We ran r2SCAN ΔSCF on HSE06 geometries on an O atom (bonded to 1 Si at 1.66 Å and 3 Ga at 2.05 to 2.21 Å; 1.3 Å into the β-Ga2O3 from the interface) in a stack of SiO₂ (amorphous) on Ga₂O₃(-201) (β phase) (remark: atoms' shifts narrowly missed their lab check; one small model of the interface) and found that its O 1s core-level shift (CLS) referenced to the mean binding energy within the β-phase Ga₂O₃ is 1.15 eV.

We ran r2SCAN ΔSCF on r2SCAN+rVV10 geometries on an O atom (in C9H9O3Ru; bonded to C; O-C 1.17 Å; one of 2 alike) of the adsorbed product of the step Ru(dmbd)(CO)3 → C9H9O3Ru* + H* (Ru(dmbd)(CO)3 dissociates at a C-H bond of one of the diene's methyls; dmbd = 2,3-dimethylbutadiene) on clean (111) surface of platinum (coverage 0.94 per nm²) (remark: not checked against measurements; the program warned about the relaxation's electronic state; the product may have lower forms) and found that its ΔBE(O 1s) vs. O bonded to C in Ru(dmbd)(CO)₃(g) (adsorbate-free surface work function added) is -2.25 eV, its initial-state part of the O 1s shift (relative to O bonded to C in gaseous Ru(dmbd)(CO)3, after adding the adsorbate-free surface's work function) is 0.29 eV and its final-state (screening) part of the O 1s shift (relative to O bonded to C in gaseous Ru(dmbd)(CO)3, after adding the adsorbate-free surface's work function) is -2.54 eV.